Calculated properties

When Be on Al's site next to C on N's site in wurtzite AlN [P63mc] (charge -1, spin 1/2, about C3v symmetry, nucleus: Al with 4 N at 1.89 to 1.93 Å, 2.94 Å from the atom with the most spin) is calculated with HSE06 hybrid DFT (remark: the isotropic part lacks core polarization), the ²⁷Al isotropic hyperfine coupling constant is -1.45 MHz and the ²⁷Al anisotropic hyperfine constant b (A∥ = a + 2b) is 0.46 MHz.
When Ca on Al's site next to Ge on Al's site in alpha-Al2O3 [R-3c] (charge +1, spin 1/2, about C1 symmetry, nucleus: Al with 6 O at 1.80 to 2.01 Å, 1.99 Å from the atom with the most spin) is calculated with DD-PBE0 on HSE06 geometries (remark: the isotropic part lacks core polarization), the ²⁷Al isotropic hyperfine coupling constant is -16.4 MHz and the ²⁷Al anisotropic hyperfine constant b (A∥ = a + 2b) is 0.51 MHz.
We ran HSE06 hybrid DFT on an Al$_{Si}$-Al$_{Si}$ pair in sinoite (disilicon dinitride oxide) (charge +1, spin 3/2, about C1 symmetry, nucleus: Al with 1 O at 1.68 Å and 3 N at 1.80 to 1.90 Å, part of the defect, 1.86 Å from the atom with the most spin) (remark: the isotropic part lacks core polarization) and found that its ²⁷Al isotropic hyperfine coupling constant is -15.1 MHz and its ²⁷Al anisotropic hyperfine constant b (A∥ = a + 2b) is 0.27 MHz.
When an Al$_{Sn}$-F$_{O}$ pair in rutile tin(IV) oxide [P4$_{2}$/mnm, no. 136] (charge +1, spin 1/2, about Cs symmetry, nucleus: Al with 5 O at 1.85 to 2.04 Å, part of the defect, 2.04 Å from the atom with the most spin) is calculated with PBEsol on HSE06 geometries (remark: the isotropic part lacks core polarization), the ²⁷Al isotropic hyperfine coupling constant is -14.6 MHz and the ²⁷Al anisotropic hyperfine constant b (A∥ = a + 2b) is 0.45 MHz.
When an Al$_{La}$-Zr$_{La}$ pair in hexagonal lanthanum(III) oxide (charge 0, spin 1/2, about Cs symmetry, nucleus: Al with 4 O at 1.78 to 1.84 Å, 1 Zr at 3.12 Å and 2 La at 3.23 Å, part of the defect, 3.12 Å from the atom with the most spin) is calculated with r²SCAN on HSE06 geometries (remark: this charge is never the stable one; the isotropic part lacks core polarization), the ²⁷Al isotropic hyperfine coupling constant is 42.1 MHz and the ²⁷Al anisotropic hyperfine constant b (A∥ = a + 2b) is 0.61 MHz.
When Al$_{B}$ in h-boron nitride (at the measured lattice, charge -1, spin 1/2, about Cs symmetry, nucleus: Al with 3 N at 1.78 to 1.79 Å, part of the defect, 2.42 Å from the atom with the most spin) is calculated with DD-PBE0 on HSE06 geometries (remark: this charge is never the stable one; the isotropic part lacks core polarization), the ²⁷Al isotropic hyperfine coupling constant is 377 MHz and the ²⁷Al anisotropic hyperfine constant b (A∥ = a + 2b) is 28.8 MHz.